Calculated properties

## V_Si near the interface of SiO2 on the polar faces of 4H-SiC, 0.7 Å into the 4H-SiC from interface 1, the Si face, (0001), of 4H-SiC against SiO2, at a site bonded to 3 C + 1 O
HSE results
remark: one site in one model; one charge is only metastable; not converged with the cell's size; this method missed its lab check
E_t − E_v (-3/-4), 4H-SiC: 3.45 eV
energy of the 4H-SiC CBM above the -3/-4 transition level: -0.32 eV
(-3/-4) charge transition level above the VBM of amorphous SiO2: 5.63 eV
energy from the -3/-4 transition level up to the amorphous SiO2 CBM: 1.84 eV